DFT results

CsGa7 [R-3m], r2SCAN structure
functional: r2SCAN
ρλ along the a axis at constant λ: 35.7 ×10⁻¹⁶ Ω m²
product of bulk resistivity and electron mean free path for current along c, with constant mean free path: 202 ×10⁻¹⁶ Ω m²
ρλ (constant λ, from direction-averaged σ): 49.2 ×10⁻¹⁶ Ω m²

Ni2VAl [Fm-3m]
functional: TASK
remark: not checked against measurements; the lattice has imaginary phonons at 295 K in one or more functionals
ρ₀λ product (constant mean free path approximation): 11.2 ×10⁻¹⁶ Ω m²

Li2AgPb [F-43m], r2SCAN structure
functional: LAK
ρ₀λ product (constant mean free path approximation): 12.8 ×10⁻¹⁶ Ω m²

ZrBe2 [P6/mmm], r2SCAN structure
functional: r2SCAN with spin–orbit coupling
remark: the lattice has imaginary phonons at 295 K in one or more functionals
ρλ along the a axis at constant λ: 12.5 ×10⁻¹⁶ Ω m²
product of bulk resistivity and electron mean free path for current along c, with constant mean free path: 6.79 ×10⁻¹⁶ Ω m²
ρλ (constant λ, from direction-averaged σ): 9.75 ×10⁻¹⁶ Ω m²

RuSn2 [I4/mcm], r2SCAN structure
functional: PBEsol
ρλ along the a axis at constant λ: 9.71 ×10⁻¹⁶ Ω m²
product of bulk resistivity and electron mean free path for current along c, with constant mean free path: 13.4 ×10⁻¹⁶ Ω m²
ρλ (constant λ, from direction-averaged σ): 10.7 ×10⁻¹⁶ Ω m²

Zr2Si [I4/mcm]
functional: LAK
remark: not checked against measurements
ρλ along the a axis at constant λ: 30.0 ×10⁻¹⁶ Ω m²
product of bulk resistivity and electron mean free path for current along c, with constant mean free path: 12.0 ×10⁻¹⁶ Ω m²
product of bulk resistivity and electron mean free path, averaged over current directions, with constant mean free path: 20.0 ×10⁻¹⁶ Ω m²

HfCo2Si2 [I4/mmm]
functional: RPBE
remark: not checked against measurements
ρλ along the a axis at constant λ: 16.9 ×10⁻¹⁶ Ω m²
product of bulk resistivity and electron mean free path for current along c, with constant mean free path: 8.43 ×10⁻¹⁶ Ω m²
product of bulk resistivity and electron mean free path, averaged over current directions, with constant mean free path: 12.7 ×10⁻¹⁶ Ω m²

SrZnSi [P63/mmc], r2SCAN structure
functional: r2SCAN with spin–orbit coupling
ρλ along the a axis at constant λ: 55.9 ×10⁻¹⁶ Ω m²
product of bulk resistivity and electron mean free path for current along c, with constant mean free path: 176 ×10⁻¹⁶ Ω m²
ρλ (constant λ, from direction-averaged σ): 72.4 ×10⁻¹⁶ Ω m²

NiAs-type CuSn, r2SCAN structure
functional: PBEsol
ρλ along the a axis at constant λ: 8.53 ×10⁻¹⁶ Ω m²
product of bulk resistivity and electron mean free path for current along c, with constant mean free path: 10.1 ×10⁻¹⁶ Ω m²
ρλ (constant λ, from direction-averaged σ): 9.00 ×10⁻¹⁶ Ω m²

Au2Be [I4/mmm], r2SCAN structure
functional: r2SCAN
ρλ along the a axis at constant λ: 8.69 ×10⁻¹⁶ Ω m²
product of bulk resistivity and electron mean free path for current along c, with constant mean free path: 8.64 ×10⁻¹⁶ Ω m²
ρλ (constant λ, from direction-averaged σ): 8.67 ×10⁻¹⁶ Ω m²

Ba7Al4Ge9 [Fmm2], r2SCAN structure, axes c < a < b
functional: LAK
ρλ along the a axis at constant λ: 126 ×10⁻¹⁶ Ω m²
(ρ₀λ)_b, constant mean free path: 98.5 ×10⁻¹⁶ Ω m²
product of bulk resistivity and electron mean free path for current along c, with constant mean free path: 35.3 ×10⁻¹⁶ Ω m²
ρλ (constant λ, from direction-averaged σ): 64.6 ×10⁻¹⁶ Ω m²

YMgAl [P-62m], r2SCAN structure
functional: LAK
ρλ along the a axis at constant λ: 115 ×10⁻¹⁶ Ω m²
product of bulk resistivity and electron mean free path for current along c, with constant mean free path: 41.2 ×10⁻¹⁶ Ω m²
ρλ (constant λ, from direction-averaged σ): 72.0 ×10⁻¹⁶ Ω m²

Cs4Au7Sn2 [R-3m], r2SCAN structure
functional: r2SCAN
ρλ along the a axis at constant λ: 65.3 ×10⁻¹⁶ Ω m²
product of bulk resistivity and electron mean free path for current along c, with constant mean free path: 34.2 ×10⁻¹⁶ Ω m²
ρλ (constant λ, from direction-averaged σ): 50.1 ×10⁻¹⁶ Ω m²

half-Heusler NiZnSb
functional: LAK
remark: not checked against measurements
ρ₀λ product (constant mean free path approximation): 9.91 ×10⁻¹⁶ Ω m²

NiSi2 (nickel disilicide) [Fm-3m], r2SCAN structure
functional: PBEsol
ρ₀λ product (constant mean free path approximation): 12.9 ×10⁻¹⁶ Ω m²

β-W-type Nb3In, r2SCAN structure
functional: r2SCAN with spin–orbit coupling
remark: the lattice has imaginary phonons at 295 K in one or more functionals
ρ₀λ product (constant mean free path approximation): 8.78 ×10⁻¹⁶ Ω m²

hexagonal niobium disilicide, r2SCAN structure
functional: HSE06
ρλ along the a axis at constant λ: 20.2 ×10⁻¹⁶ Ω m²
product of bulk resistivity and electron mean free path for current along c, with constant mean free path: 20.7 ×10⁻¹⁶ Ω m²
ρλ (constant λ, from direction-averaged σ): 20.4 ×10⁻¹⁶ Ω m²

β-TiCu4, r2SCAN structure, axes b < a < c
functional: HSE06
ρλ along the a axis at constant λ: 19.0 ×10⁻¹⁶ Ω m²
(ρ₀λ)_b, constant mean free path: 14.5 ×10⁻¹⁶ Ω m²
product of bulk resistivity and electron mean free path for current along c, with constant mean free path: 16.6 ×10⁻¹⁶ Ω m²
ρλ (constant λ, from direction-averaged σ): 16.5 ×10⁻¹⁶ Ω m²

BaIrIn4 [Pmma], r2SCAN structure, axes b < c < a
functional: LAK
ρλ along the a axis at constant λ: 30.6 ×10⁻¹⁶ Ω m²
(ρ₀λ)_b, constant mean free path: 20.8 ×10⁻¹⁶ Ω m²
product of bulk resistivity and electron mean free path for current along c, with constant mean free path: 39.4 ×10⁻¹⁶ Ω m²
ρλ (constant λ, from direction-averaged σ): 28.2 ×10⁻¹⁶ Ω m²

TaFeP [Pnma], r2SCAN structure, axes b < a < c
functional: HSE06
ρλ along the a axis at constant λ: 52.7 ×10⁻¹⁶ Ω m²
(ρ₀λ)_b, constant mean free path: 29.9 ×10⁻¹⁶ Ω m²
product of bulk resistivity and electron mean free path for current along c, with constant mean free path: 37.3 ×10⁻¹⁶ Ω m²
ρλ (constant λ, from direction-averaged σ): 37.9 ×10⁻¹⁶ Ω m²

YRh3Si2 [Imma], r2SCAN structure, axes c < a < b
functional: PBEsol
ρλ along the a axis at constant λ: 20.4 ×10⁻¹⁶ Ω m²
(ρ₀λ)_b, constant mean free path: 59.7 ×10⁻¹⁶ Ω m²
product of bulk resistivity and electron mean free path for current along c, with constant mean free path: 59.1 ×10⁻¹⁶ Ω m²
ρλ (constant λ, from direction-averaged σ): 36.3 ×10⁻¹⁶ Ω m²

B2 YRh [Pm-3m], r2SCAN structure
functional: PBEsol
ρ₀λ product (constant mean free path approximation): 15.0 ×10⁻¹⁶ Ω m²

YAu2 [I4/mmm]
functional: RPBE
remark: not checked against measurements
ρλ along the a axis at constant λ: 17.6 ×10⁻¹⁶ Ω m²
product of bulk resistivity and electron mean free path for current along c, with constant mean free path: 13.8 ×10⁻¹⁶ Ω m²
product of bulk resistivity and electron mean free path, averaged over current directions, with constant mean free path: 16.1 ×10⁻¹⁶ Ω m²

C40 vanadium disilicide, r2SCAN structure
functional: HSE06
ρλ along the a axis at constant λ: 21.0 ×10⁻¹⁶ Ω m²
product of bulk resistivity and electron mean free path for current along c, with constant mean free path: 19.4 ×10⁻¹⁶ Ω m²
ρλ (constant λ, from direction-averaged σ): 20.5 ×10⁻¹⁶ Ω m²

Heusler Ni2NbSn, r2SCAN structure
functional: HSE06
remark: the lattice has imaginary phonons at 295 K in one or more functionals
ρ₀λ product (constant mean free path approximation): 12.3 ×10⁻¹⁶ Ω m²

LuNiGe3 [Cmmm], r2SCAN structure, axes c < a < b
functional: HSE06
ρλ along the a axis at constant λ: 15.2 ×10⁻¹⁶ Ω m²
(ρ₀λ)_b, constant mean free path: 57.7 ×10⁻¹⁶ Ω m²
product of bulk resistivity and electron mean free path for current along c, with constant mean free path: 16.4 ×10⁻¹⁶ Ω m²
ρλ (constant λ, from direction-averaged σ): 20.8 ×10⁻¹⁶ Ω m²

Cu3Au-type Zr3In, r2SCAN structure
functional: LAK
ρ₀λ product (constant mean free path approximation): 14.9 ×10⁻¹⁶ Ω m²

Pt2Al [Pmma], r2SCAN structure, axes b < c < a
functional: PBEsol
ρλ along the a axis at constant λ: 52.8 ×10⁻¹⁶ Ω m²
(ρ₀λ)_b, constant mean free path: 42.4 ×10⁻¹⁶ Ω m²
product of bulk resistivity and electron mean free path for current along c, with constant mean free path: 75.7 ×10⁻¹⁶ Ω m²
ρλ (constant λ, from direction-averaged σ): 53.8 ×10⁻¹⁶ Ω m²

BaRhIn2 [Cmcm], r2SCAN structure, axes a < c < b
functional: r2SCAN
ρλ along the a axis at constant λ: 16.0 ×10⁻¹⁶ Ω m²
(ρ₀λ)_b, constant mean free path: 31.5 ×10⁻¹⁶ Ω m²
product of bulk resistivity and electron mean free path for current along c, with constant mean free path: 18.7 ×10⁻¹⁶ Ω m²
ρλ (constant λ, from direction-averaged σ): 20.3 ×10⁻¹⁶ Ω m²

SrCu2Ga [R-3m], r2SCAN structure
functional: r2SCAN
ρλ along the a axis at constant λ: 8.96 ×10⁻¹⁶ Ω m²
product of bulk resistivity and electron mean free path for current along c, with constant mean free path: 48.3 ×10⁻¹⁶ Ω m²
ρλ (constant λ, from direction-averaged σ): 12.3 ×10⁻¹⁶ Ω m²

orthorhombic tungsten monoboride
functional: RPBE
remark: not checked against measurements
ρλ along the a axis at constant λ: 8.67 ×10⁻¹⁶ Ω m²
(ρ₀λ)_b, constant mean free path: 7.60 ×10⁻¹⁶ Ω m²
product of bulk resistivity and electron mean free path for current along c, with constant mean free path: 5.80 ×10⁻¹⁶ Ω m²
product of bulk resistivity and electron mean free path, averaged over current directions, with constant mean free path: 7.15 ×10⁻¹⁶ Ω m²

LaPd2Ga [Pnma], r2SCAN structure, axes c < b < a
functional: PBEsol
ρλ along the a axis at constant λ: 27.5 ×10⁻¹⁶ Ω m²
(ρ₀λ)_b, constant mean free path: 20.4 ×10⁻¹⁶ Ω m²
product of bulk resistivity and electron mean free path for current along c, with constant mean free path: 28.2 ×10⁻¹⁶ Ω m²
ρλ (constant λ, from direction-averaged σ): 24.8 ×10⁻¹⁶ Ω m²